Computed values

formula; space group; case; functional; remark; ΔE_sub [eV]
InAl₄BAs₆; P3m1; arsenic-site germanium (Ge_As) (site 4 of 6), 1 of 24 replaced; r²SCAN; -; 1.56
TaNbCN; P3m1; Sb substituting for Ta (next to 6 C), 1 in 12; r²SCAN; -; 7.47
Ta₅Te₂; -; tantalum-site antimony (Sb_Ta) (next to 13 Ta and 1 Te) in a sheet, 1 of 20 replaced; PET-MAD-S 1.6 (machine-learned potential); -; 0.41
Nb₃WSi₂C₆; P3m1; niobium-site hafnium (Hf_Nb) (site 1 of 3), 1 of 9 replaced; GGA-PBEsol; -; -0.59
Ge₆Si₅C; Pmm2; silicon-site aluminum (Al_Si) (site 2 of 5), 1 of 20 replaced; MS-PBEl; doubtful: it includes the strain energy of another functional's geometry; -0.32
Ca₂MgAl₃; R3̄m; aluminum-site indium (In_Al), 1 of 24 replaced; TM; doubtful: it includes the strain energy of another functional's geometry; -0.24
chalcopyrite magnesium germanium arsenide; -; magnesium-site copper (Cu_Mg), 1 of 8 replaced; BLYP+D3; doubtful: it includes the strain energy of another functional's geometry; 2.26
Sc2PbZrO6; Pmn21; F substituting for O (site 1 of 4), 1 in 24; r2SCAN+rVV10; doubtful: it includes the strain energy of another functional's geometry; 1.10